Relaxed structures from a DFT study of an O vacancy near the interface of SiO2 on Si(001)

They can include metastable forms and reference structures, such as a clean host or a free molecule. Learned potentials proposed many of the starting structures, and made any amorphous part.

A reaction's end (H7O85Si166, net moment 1 μB), relaxed in r2SCAN:
258
Lattice="12.1738 0 0 0 12.1738 0 -0.3008 0.1299 29.8115" pbc="T T T"
O 0.97 8.33 0.001
O 5.964 6.065 0.098
Si 9.367 11.254 0.107
O 3.82 1.384 0.239
Si 2.462 8.955 0.424
O 10.433 10.102 0.479
Si 2.275 0.915 0.585
Si 4.474 5.542 0.631
Si 11.726 7.681 0.629
Si 7.123 10.567 0.628
Si 5.295 1.927 0.721
Si 11.912 3.907 0.742
Si 7.452 6.617 0.666
Si 9.563 3.288 0.904
O 9.878 0.317 1.003
Si 2.329 10.976 1.713
Si 3.518 7.333 1.825
Si 6.124 0.077 1.93
Si 7.203 8.588 1.93
Si 10.913 9.436 1.923
Si 1.12 2.437 1.967
Si 8.413 4.972 2.035
Si 12.102 5.873 1.982
Si 4.819 3.742 2.083
Si 9.666 1.394 2.222
Si 5.327 8.007 3.241
Si 0.515 10.415 3.179
Si 4.186 11.558 3.161
Si 2.922 3.144 3.331
Si 1.765 6.64 3.263
Si 9.043 9.093 3.328
Si 7.813 0.686 3.439
Si 6.647 4.288 3.414
Si 10.249 5.558 3.387
Si 11.584 1.78 3.457
Si 3.551 1.22 4.571
Si 5.997 6.182 4.646
Si 1.128 8.547 4.551
Si 4.759 9.799 4.637
Si 10.877 3.68 4.696
Si 2.365 4.922 4.732
Si 8.447 10.958 4.673
Si -0.046 12.11 4.734
Si 7.209 2.482 4.789
Si 9.656 7.346 4.761
Si 1.784 0.609 6.025
Si 5.338 1.836 6.025
Si 4.206 5.532 6.044
Si 11.525 7.969 6.025
Si 2.934 9.156 5.978
Si 6.601 10.366 6.016
Si 9.067 3.073 6.081
Si 0.521 4.306 6.052
Si 7.806 6.737 6.061
Si 10.264 11.555 6.054
Si 9.672 1.229 7.401
Si 1.146 2.455 7.373
Si 4.78 3.678 7.384
Si 8.432 4.904 7.414
Si -0.07 6.134 7.397
Si 3.572 7.356 7.384
Si 7.211 8.559 7.414
Si 10.884 9.754 7.424
Si 2.362 10.965 7.387
Si 5.991 12.194 7.381
Si 7.826 0.637 8.737
Si 11.497 1.856 8.747
Si 2.961 3.08 8.743
Si 6.603 4.273 8.759
Si 10.272 5.52 8.751
Si 1.758 6.725 8.752
Si 5.395 7.94 8.771
Si 9.048 9.142 8.776
Si 0.536 10.392 8.764
Si 4.178 11.575 8.751
Si -0.071 0.052 10.121
Si 3.568 1.248 10.095
Si 7.236 2.459 10.114
Si 10.9 3.692 10.108
Si 2.38 4.9 10.117
Si 5.992 6.094 10.135
Si 9.639 7.301 10.137
Si 1.129 8.546 10.098
Si 4.792 9.768 10.119
Si 8.44 10.996 10.102
Si 2.959 9.135 11.445
Si 1.752 0.66 11.483
Si 5.398 1.848 11.45
Si 9.064 3.103 11.467
Si 0.572 4.278 11.472
Si 4.179 5.495 11.527
Si 7.818 6.677 11.512
Si 11.481 7.92 11.457
Si 6.617 10.398 11.466
Si 10.261 11.624 11.458
Si 9.681 1.298 12.821
Si -0.03 6.1 12.815
Si 7.189 8.548 12.79
Si 10.833 9.76 12.764
Si 2.341 10.959 12.767
Si 6.007 12.228 12.832
Si 1.194 2.486 12.89
Si 4.824 3.64 12.859
Si 8.45 4.862 12.923
Si 3.544 7.348 12.861
Si 8.99 9.197 14.119
Si 0.505 10.314 14.078
Si 4.153 11.547 14.127
Si 7.837 0.757 14.173
Si 11.5 1.904 14.203
Si 10.358 5.508 14.191
Si 1.744 6.7 14.249
Si 5.386 7.971 14.181
Si 3.06 3.015 14.284
Si 6.595 4.222 14.301
Si 9.715 7.401 15.434
Si 8.376 11.067 15.437
Si -0.093 12.149 15.391
Si 5.995 6.159 15.517
Si 3.61 1.103 15.614
Si 10.932 3.707 15.638
Si 2.518 4.898 15.596
Si 1.055 8.545 15.562
Si 4.784 9.781 15.556
Si 7.179 2.398 15.784
Si 7.961 6.587 16.686
Si 10.292 11.45 16.71
Si 1.786 0.106 16.765
Si 2.835 9.36 16.821
Si 6.452 10.927 16.785
Si 8.931 3.556 16.943
Si 0.689 4.341 16.908
Si 11.242 8.47 16.875
Si 5.548 1.046 17.001
Si 4.306 5.578 17.029
O 8.337 5.07 17.187
O 10.743 9.971 17.248
O 2.33 10.833 17.314
O 0.378 5.804 17.555
H 4.784 4.354 17.741
H 10.054 0.171 17.875
O 7.862 7.628 17.94
O 1.25 0.795 18.135
O 1.062 3.393 18.187
O 3.069 8.439 18.172
O 6.902 10.166 18.183
O 11.3 7.846 18.382
O 9.315 3.109 18.48
Si 4.142 7.312 18.66
Si 11.737 6.368 18.83
Si 7.035 8.685 18.833
Si 1.58 2.102 19.004
O 5.539 8.087 18.965
O 10.444 5.451 19.081
Si 4.606 1.339 19.195
O 3.19 2.175 19.222
Si 9.71 4.146 19.675
O 4.337 12.013 19.801
O 0.522 6.431 20.105
O 3.713 6.734 20.139
O 5.617 2.133 20.185
O 7.821 8.832 20.233
O 0.748 1.954 20.373
O 8.406 4.651 20.458
H 2.14 10.991 20.552
O 10.733 3.428 20.675
O 6.07 5.735 20.794
Si 3.458 11.386 21.038
O 7.987 1.45 21.09
H 2.442 8.2 21.068
O 10.595 0.886 21.248
Si 11.581 2.185 21.24
O 8.742 11.134 21.198
Si 4.701 6.363 21.389
Si 6.537 2.023 21.512
Si 7.257 4.93 21.537
Si 0.6 7.093 21.573
O 1.68 8.288 21.648
Si 8.117 9.689 21.574
Si 9.099 0.447 21.704
O 4.207 10.103 21.686
O 11.331 7.695 21.972
O 6.713 3.514 22.114
O 3.316 0.353 22.183
O 5.05 7.702 22.214
O 4.002 5.236 22.306
O 6.714 9.825 22.355
O 5.829 1.077 22.633
O 0.951 5.863 22.555
O 9.165 8.974 22.555
Si 5.224 9.261 22.608
O -0.099 2.583 22.717
O 7.759 5.825 22.79
Si 4.298 1.135 23.195
O 3.854 2.682 23.16
H 9.798 4.523 23.23
Si 10.406 8.184 23.192
O 8.965 0.554 23.319
Si 3.846 4.232 23.564
Si 8.978 5.559 23.845
O 9.831 6.923 24.036
Si 1.098 5.434 24.088
O 2.413 4.518 24.249
O 11.295 9.085 24.214
O 4.947 9.416 24.206
Si 11.806 2.939 24.277
O 11.23 0.161 24.528
Si 9.822 0.964 24.613
O 10.25 2.532 24.643
O -0.177 4.539 24.551
O 4.193 0.445 24.665
O 5.014 4.501 24.66
O 1.209 6.747 24.999
O 1.646 11.958 24.982
O 4.757 7.037 25.16
O 8.399 5.081 25.272
Si 5.398 8.491 25.465
O 7.025 8.482 25.613
Si 0.179 12.08 25.657
Si 11.156 9.302 25.822
Si 3.048 12.262 25.753
O 9.013 0.591 25.939
Si 4.922 5.59 25.856
O 9.561 9.373 26.052
O -0.263 10.659 26.323
Si 1.112 7.364 26.485
O 11.825 8.06 26.635
O 2.22 8.538 26.574
Si 8.052 9.261 26.604
O 0.26 1.2 26.672
O 2.865 1.381 26.721
Si 7.744 5.057 26.738
O 6.267 5.714 26.731
O 3.301 11.005 26.731
O 3.663 5.18 26.766
O 7.471 10.768 26.769
O 4.795 8.967 26.895
O 7.456 3.535 27.194
Si 8.256 12.118 27.192
Si 3.31 9.489 27.285
Si 1.527 1.879 27.492
O 1.706 3.508 27.628
O 1.37 6.162 27.56
O 7.23 1.016 27.818
Si 2.456 4.962 27.806
O 8.709 5.882 27.754
O 8.158 8.489 28.021
O 9.317 11.724 28.348
Si 7.271 2.515 28.425
Si 8.723 7.16 28.784
O 1.279 1.181 28.93
O 3.032 9.417 28.88
H -0.164 4.272 29.143
H 6.037 10.486 29.194
O 5.882 2.638 29.265
O 3.14 5.136 29.271
O 10.254 7.429 29.322
O 8.556 2.795 29.359

A reaction's end (H7O85Si166, net moment 1 μB), relaxed in HSE06:
258
Lattice="12.1738 0 0 0 12.1738 0 -0.3008 0.1299 29.8115" pbc="T T T"
O 0.973 8.339 0.039
O 5.985 6.089 0.131
Si 9.373 11.264 0.146
O 3.829 1.381 0.252
Si 2.466 8.964 0.426
O 10.435 10.116 0.525
Si 2.276 0.932 0.569
Si 4.494 5.568 0.647
Si 5.308 1.922 0.721
Si 7.472 6.631 0.697
Si 11.732 7.691 0.66
Si 7.132 10.575 0.663
Si 11.916 3.917 0.774
Si 9.572 3.3 0.937
O 9.873 0.33 1.036
Si 2.331 10.99 1.709
Si 3.526 7.35 1.84
Si 6.124 0.084 1.954
Si 1.126 2.439 1.978
Si 12.107 5.882 2.009
Si 7.213 8.598 1.961
Si 10.919 9.441 1.957
Si 4.829 3.747 2.076
Si 8.421 4.982 2.065
Si 9.666 1.406 2.251
Si 0.527 10.423 3.191
Si 4.182 11.565 3.167
Si 2.931 3.15 3.33
Si 1.774 6.649 3.276
Si 5.331 8.016 3.259
Si 6.646 4.292 3.426
Si 10.256 5.566 3.411
Si 9.047 9.098 3.357
Si 7.811 0.694 3.462
Si 11.592 1.785 3.471
Si 3.553 1.228 4.574
Si 1.133 8.554 4.561
Si 4.757 9.808 4.646
Si 10.882 3.684 4.707
Si 2.371 4.924 4.736
Si 5.995 6.185 4.655
Si 8.447 10.965 4.69
Si -0.043 12.113 4.744
Si 7.207 2.491 4.805
Si 9.657 7.349 4.784
Si 1.787 0.616 6.028
Si 5.335 1.838 6.033
Si 11.529 7.977 6.034
Si 2.935 9.16 5.986
Si 6.599 10.37 6.025
Si 9.069 3.079 6.09
Si 0.526 4.311 6.056
Si 4.206 5.534 6.051
Si 7.802 6.739 6.073
Si 10.265 11.56 6.063
Si 9.67 1.234 7.407
Si 1.145 2.459 7.374
Si 4.778 3.679 7.388
Si 8.43 4.907 7.423
Si -0.071 6.139 7.399
Si 3.568 7.357 7.387
Si 7.205 8.561 7.42
Si 10.882 9.759 7.43
Si 2.361 10.971 7.387
Si 5.988 12.197 7.386
Si 7.824 0.639 8.738
Si 11.496 1.861 8.746
Si 2.958 3.08 8.742
Si 6.6 4.272 8.762
Si 10.272 5.527 8.754
Si 1.754 6.729 8.751
Si 5.387 7.939 8.773
Si 9.043 9.145 8.777
Si 0.534 10.4 8.761
Si 4.175 11.573 8.751
Si -0.075 0.057 10.118
Si 3.562 1.245 10.088
Si 7.23 2.458 10.115
Si 10.898 3.695 10.105
Si 2.371 4.9 10.109
Si 5.983 6.092 10.133
Si 9.636 7.308 10.139
Si 1.124 8.554 10.09
Si 4.781 9.765 10.118
Si 8.432 10.997 10.102
Si 5.387 1.844 11.443
Si 2.945 9.137 11.444
Si 1.749 0.659 11.476
Si 9.062 3.101 11.459
Si 0.569 4.276 11.468
Si 4.164 5.494 11.517
Si 7.81 6.678 11.503
Si 11.481 7.935 11.452
Si 6.604 10.395 11.458
Si 10.258 11.624 11.451
Si 9.675 1.293 12.81
Si 4.795 3.635 12.842
Si -0.027 6.11 12.792
Si 7.183 8.548 12.781
Si 10.834 9.771 12.769
Si 2.327 10.959 12.766
Si 5.984 12.219 12.821
Si 1.19 2.479 12.881
Si 8.44 4.862 12.904
Si 3.529 7.345 12.851
Si 7.818 0.741 14.141
Si 10.358 5.518 14.149
Si 8.985 9.198 14.107
Si 0.501 10.326 14.097
Si 4.13 11.552 14.13
Si 11.501 1.886 14.188
Si 1.735 6.694 14.247
Si 5.369 7.98 14.159
Si 3.044 3.006 14.288
Si 6.568 4.223 14.26
Si 9.722 7.398 15.41
Si 8.364 11.067 15.421
Si -0.102 12.152 15.429
Si 5.978 6.161 15.475
Si 4.767 9.784 15.544
Si 3.569 1.089 15.633
Si 10.93 3.711 15.572
Si 2.498 4.888 15.601
Si 1.059 8.542 15.56
Si 7.121 2.379 15.715
Si 7.952 6.579 16.629
Si 10.271 11.427 16.715
Si 1.759 0.095 16.843
Si 8.89 3.536 16.784
Si 2.837 9.348 16.831
Si 6.441 10.922 16.764
Si 0.665 4.301 16.909
Si 11.25 8.451 16.868
Si 5.515 1.036 16.996
Si 4.314 5.563 17
O 8.294 5.04 17.074
O 10.727 9.943 17.23
O 2.315 10.81 17.336
O 0.363 5.749 17.585
H 4.804 4.336 17.694
H 10.029 0.123 17.894
O 7.876 7.61 17.892
O 6.908 10.145 18.146
O 1.01 3.317 18.165
O 3.109 8.407 18.161
O 1.249 0.744 18.251
O 9.289 3.052 18.294
O 11.341 7.829 18.374
Si 4.19 7.286 18.642
Si 11.669 6.323 18.816
Si 7.067 8.669 18.796
O 10.31 5.474 18.941
O 5.582 8.058 18.945
Si 1.543 2.095 19.074
Si 4.559 1.33 19.203
O 3.158 2.192 19.259
Si 9.624 4.116 19.47
O 4.262 12.017 19.814
O 3.807 6.684 20.124
O 5.607 2.097 20.171
O 8.278 4.5 20.238
O 0.361 6.273 20.158
O 7.867 8.822 20.186
O 10.683 3.427 20.432
O 0.731 2.045 20.482
H 2.099 10.965 20.625
O 6.172 5.761 20.961
H 2.472 7.789 20.987
O 7.949 1.314 21.059
Si 3.421 11.389 21.078
O 10.574 0.908 21.19
Si 11.466 2.269 21.201
O 8.849 11.051 21.243
Si 4.75 6.359 21.427
Si 6.529 1.945 21.488
Si 7.352 4.81 21.502
Si 0.537 6.958 21.608
O 1.786 7.97 21.636
Si 8.143 9.631 21.56
Si 9.119 0.395 21.696
O 4.209 10.136 21.724
O 11.379 7.788 21.959
O 6.758 3.426 22.091
O 3.28 0.365 22.213
O 5.032 7.719 22.232
O 3.996 5.233 22.297
O 6.722 9.812 22.29
O 5.802 1.024 22.609
O 9.107 8.838 22.567
Si 5.235 9.277 22.608
O 11.582 2.853 22.703
O 8.18 5.533 22.676
O 0.685 5.729 22.65
Si 4.292 1.132 23.206
O 3.89 2.688 23.174
Si 10.424 8.169 23.191
O 9.007 0.559 23.302
Si 3.848 4.239 23.563
Si 10.844 3.682 23.906
Si 9.241 5.41 23.897
O 9.994 6.844 24.018
O 2.414 4.51 24.232
Si 1.043 5.335 24.168
O 11.244 9.14 24.203
O 5.011 9.446 24.209
O 11.311 0.342 24.456
Si 9.84 0.986 24.61
O 5.013 4.544 24.649
O 4.215 0.459 24.683
O 10.011 2.581 24.762
O -0.12 4.371 24.758
H 6.795 2.181 24.955
O 1.181 6.689 25.021
O 1.681 12.014 24.98
O 4.797 7.077 25.167
O 8.437 5.128 25.279
Si 5.434 8.527 25.478
O 7.054 8.508 25.647
Si 0.203 12.191 25.61
Si 3.069 0.119 25.773
Si 11.165 9.376 25.81
O 9.115 0.448 25.927
Si 4.943 5.625 25.85
O 9.581 9.389 26.104
O 11.884 10.771 26.251
Si 1.134 7.39 26.47
O 2.267 8.54 26.519
O 0.311 1.319 26.607
O 11.881 8.152 26.611
Si 8.074 9.276 26.648
O 2.903 1.411 26.742
Si 7.774 5.088 26.741
O 6.292 5.725 26.714
O 3.292 11.026 26.745
O 3.683 5.232 26.762
O 7.483 10.774 26.83
O 4.813 9.011 26.896
O 7.489 3.579 27.226
Si 8.309 12.111 27.206
Si 3.317 9.504 27.274
Si 1.558 1.939 27.481
O 1.751 3.56 27.639
O 1.398 6.218 27.576
O 7.309 1.059 27.772
Si 2.485 5.016 27.812
O 8.725 5.915 27.765
O 8.169 8.502 28.061
Si 7.308 2.532 28.432
O 9.336 11.732 28.394
Si 8.74 7.174 28.811
O 1.289 1.228 28.912
O 3.01 9.406 28.862
H -0.165 4.278 29.174
H 6.045 10.491 29.232
O 5.912 2.599 29.265
O 3.174 5.187 29.271
O 8.571 2.819 29.389
O 10.266 7.439 29.351

A reaction's end (H7O85Si166, net moment 1 μB), relaxed in HSE06:
258
Lattice="12.1738 0 0 0 12.1738 0 -0.3008 0.1299 29.8115" pbc="T T T"
O 0.967 8.333 0.035
O 5.969 6.077 0.13
Si 9.372 11.268 0.13
O 3.824 1.373 0.277
Si 2.458 8.958 0.438
O 10.441 10.128 0.515
Si 2.276 0.916 0.608
Si 4.478 5.551 0.643
Si 5.299 1.921 0.744
Si 7.454 6.627 0.694
Si 11.72 7.689 0.653
Si 7.132 10.573 0.656
Si 11.909 3.911 0.778
Si 9.562 3.3 0.94
O 9.863 0.341 1.015
Si 2.33 10.976 1.733
Si 3.517 7.338 1.839
Si 10.914 9.444 1.948
Si 6.125 0.076 1.958
Si 1.12 2.438 1.99
Si 12.1 5.881 2.006
Si 7.205 8.596 1.957
Si 4.819 3.746 2.091
Si 8.414 4.984 2.064
Si 9.662 1.402 2.245
Si 0.52 10.415 3.2
Si 4.186 11.557 3.178
Si 2.925 3.147 3.343
Si 1.767 6.643 3.277
Si 5.324 8.011 3.256
Si 9.044 9.095 3.349
Si 6.643 4.291 3.429
Si 10.251 5.563 3.409
Si 7.812 0.687 3.462
Si 11.585 1.778 3.473
Si 3.552 1.222 4.579
Si 1.132 8.547 4.565
Si 10.879 3.681 4.705
Si 2.367 4.924 4.742
Si 5.995 6.185 4.656
Si 4.758 9.8 4.651
Si 8.448 10.959 4.69
Si -0.046 12.109 4.749
Si 7.207 2.486 4.802
Si 9.658 7.349 4.78
Si 1.787 0.611 6.032
Si 5.337 1.837 6.032
Si 11.53 7.972 6.036
Si 2.935 9.156 5.99
Si 6.601 10.366 6.027
Si 9.068 3.075 6.088
Si 0.523 4.306 6.058
Si 4.207 5.534 6.052
Si 7.804 6.739 6.07
Si 10.265 11.555 6.066
Si 9.672 1.231 7.405
Si 1.147 2.457 7.376
Si 4.78 3.679 7.388
Si 8.433 4.905 7.417
Si -0.068 6.134 7.401
Si 3.574 7.356 7.391
Si 7.211 8.559 7.42
Si 10.886 9.755 7.432
Si 2.363 10.967 7.391
Si 5.991 12.196 7.385
Si 7.827 0.638 8.736
Si 11.498 1.858 8.745
Si 2.962 3.08 8.743
Si 6.605 4.273 8.758
Si 10.274 5.52 8.75
Si 1.76 6.724 8.753
Si 5.396 7.94 8.774
Si 9.049 9.142 8.778
Si 0.537 10.394 8.766
Si 4.178 11.576 8.751
Si -0.071 0.055 10.117
Si 3.568 1.248 10.092
Si 7.237 2.46 10.11
Si 10.902 3.692 10.104
Si 2.381 4.899 10.113
Si 5.993 6.092 10.131
Si 9.64 7.3 10.134
Si 1.13 8.546 10.093
Si 4.793 9.77 10.115
Si 8.442 10.997 10.097
Si 5.399 1.848 11.442
Si 11.482 7.92 11.449
Si 2.959 9.135 11.435
Si 1.751 0.662 11.476
Si 9.065 3.102 11.459
Si 0.573 4.276 11.465
Si 4.181 5.492 11.518
Si 7.82 6.673 11.505
Si 6.618 10.4 11.456
Si 10.262 11.627 11.451
Si 6.011 0.055 12.82
Si 9.682 1.299 12.812
Si 4.822 3.638 12.849
Si -0.029 6.098 12.8
Si 3.545 7.346 12.845
Si 7.191 8.547 12.772
Si 10.834 9.76 12.75
Si 2.34 10.959 12.752
Si 1.194 2.486 12.882
Si 8.449 4.858 12.913
Si 8.99 9.2 14.097
Si 0.506 10.311 14.062
Si 4.154 11.549 14.105
Si 7.837 0.758 14.162
Si 11.501 1.903 14.192
Si 10.359 5.504 14.173
Si 1.745 6.697 14.229
Si 5.388 7.97 14.157
Si 3.06 3.014 14.273
Si 6.594 4.217 14.287
Si 9.714 7.401 15.404
Si 8.379 11.066 15.418
Si -0.092 12.143 15.374
Si 5.995 6.158 15.491
Si 1.059 8.541 15.539
Si 4.785 9.782 15.524
Si 3.611 1.097 15.594
Si 10.931 3.707 15.624
Si 2.516 4.9 15.579
Si 7.172 2.394 15.771
Si 1.791 0.093 16.743
Si 7.961 6.59 16.655
Si 10.297 11.437 16.691
Si 11.246 8.458 16.844
Si 2.844 9.352 16.793
Si 6.449 10.925 16.753
Si 8.924 3.56 16.922
Si 0.692 4.332 16.894
Si 5.542 1.034 16.985
Si 4.311 5.573 17.001
O 8.335 5.074 17.149
O 10.751 9.957 17.215
O 2.338 10.822 17.283
O 0.384 5.782 17.563
H 4.788 4.345 17.704
H 10.062 0.148 17.862
O 7.864 7.635 17.904
O 1.26 0.775 18.116
O 1.075 3.364 18.149
O 3.091 8.427 18.135
O 6.889 10.158 18.148
O 11.295 7.829 18.346
O 9.292 3.117 18.461
Si 4.156 7.302 18.637
Si 11.727 6.359 18.817
Si 7.038 8.684 18.803
O 5.552 8.071 18.942
Si 1.583 2.082 18.982
O 10.436 5.442 19.066
Si 4.6 1.312 19.192
O 3.191 2.156 19.209
Si 9.702 4.141 19.66
O 4.316 11.998 19.81
O 0.49 6.436 20.105
O 3.728 6.724 20.113
O 5.621 2.094 20.176
O 7.83 8.843 20.197
O 0.739 1.941 20.344
O 8.415 4.649 20.463
O 10.727 3.407 20.642
H 2.122 10.991 20.588
O 6.083 5.74 20.799
H 2.417 8.225 21.032
O 7.981 1.427 21.105
Si 3.447 11.382 21.059
O 10.588 0.873 21.232
Si 11.574 2.17 21.213
O 8.744 11.123 21.205
Si 4.702 6.356 21.373
Si 6.531 2.005 21.509
Si 7.26 4.919 21.536
Si 0.585 7.117 21.56
O 1.647 8.326 21.593
Si 8.111 9.678 21.553
Si 9.102 0.432 21.71
O 4.194 10.102 21.707
O 11.322 7.706 21.98
O 6.706 3.501 22.088
O 3.32 0.351 22.201
O 5.024 7.694 22.208
O 4.007 5.221 22.28
O 6.703 9.802 22.321
O 0.974 5.907 22.548
O 9.145 8.954 22.539
O 5.823 1.08 22.644
Si 5.218 9.247 22.605
O -0.11 2.57 22.688
O 7.754 5.791 22.803
Si 4.297 1.138 23.21
O 3.855 2.683 23.172
Si 10.385 8.183 23.193
O 8.987 0.543 23.324
H 9.798 4.513 23.258
Si 3.848 4.237 23.551
Si 8.973 5.549 23.86
O 9.814 6.92 24.029
Si 1.103 5.444 24.069
Si 11.809 2.936 24.247
O 2.415 4.529 24.225
O 11.261 9.089 24.218
O 4.97 9.403 24.205
O 11.245 0.176 24.542
O -0.169 4.536 24.503
Si 9.833 0.966 24.619
O 10.259 2.533 24.631
O 5.009 4.519 24.646
O 4.191 0.455 24.682
O 1.206 6.738 25.005
O 1.651 11.967 24.999
O 4.763 7.044 25.187
O 8.407 5.087 25.297
Si 5.403 8.497 25.481
O 7.025 8.498 25.647
Si 0.186 12.086 25.673
Si 11.154 9.303 25.827
Si 3.049 12.268 25.771
O 9.029 0.595 25.948
Si 4.922 5.587 25.858
O 9.565 9.366 26.086
O -0.263 10.661 26.319
Si 1.118 7.361 26.485
O 11.836 8.063 26.629
O 2.225 8.532 26.579
Si 8.057 9.27 26.634
O 0.273 1.2 26.693
O 2.87 1.381 26.744
O 6.264 5.7 26.732
O 3.29 11.008 26.745
Si 7.745 5.062 26.757
O 3.667 5.162 26.763
O 7.491 10.782 26.791
O 4.788 8.985 26.901
O 7.465 3.545 27.226
Si 8.278 12.13 27.209
Si 3.302 9.492 27.295
Si 1.535 1.881 27.513
O 1.714 3.509 27.65
O 1.382 6.161 27.558
O 7.258 1.031 27.832
Si 2.466 4.962 27.813
O 8.696 5.898 27.774
O 8.156 8.499 28.05
O 9.326 11.732 28.372
Si 7.282 2.523 28.452
Si 8.72 7.17 28.807
O 3.017 9.417 28.887
O 1.289 1.19 28.952
H -0.172 4.268 29.178
H 6.042 10.491 29.227
O 5.89 2.618 29.289
O 3.156 5.154 29.271
O 8.553 2.82 29.394
O 10.247 7.436 29.35
